Calculated properties

Formula; Space group; System; Functional; Remark; ¹⁴N principal hyperfine coupling constant (smallest in magnitude) [MHz]; ¹⁴N principal hyperfine coupling constant (middle by magnitude) [MHz]; ¹⁴N HFC tensor principal value of greatest magnitude [MHz]; Core spin-polarisation contribution to the ¹⁴N Fermi contact term [MHz]
beta-silicon nitride; -; C(Si)–P(Si) center, charge 0, spin 1/2, about C1 symmetry, nucleus: N with 1 C at 1.44 Å and 2 Si at 1.75 to 1.76 Å, 1.44 Å from the atom with the most spin; HSE; -; 3.59; -6.08; -6.42; -2.04
AlN (aluminum nitride); -; point defect V(N), charge -2, spin 1/2, about Cs symmetry, nucleus: N with 4 Al at 1.85 to 2.04 Å, 2.04 Å from the atom with the most spin; HSE; -; 13.1; 14.2; 16.7; -1.08
GaN (gallium nitride); -; Fe(Ga)–H(i) center, charge +1, spin 5/2, about C3v symmetry, nucleus: N with 4 Ga at 2.01 to 2.08 Å and 1 Fe at 2.21 Å, 2.21 Å from the atom with the most spin; HSE; -; 5.04; 5.04; 7.88; -1.36
Si2N2O; Cmc21; Zn on Si's site, charge +1, spin 3/2, about C1 symmetry, nucleus: N with 2 Si at 1.74 to 1.75 Å and 1 Zn at 1.92 Å, 3.02 Å from the atom with the most spin; HSE; not fully relaxed; -3.59; -4.00; 33.5; -12.3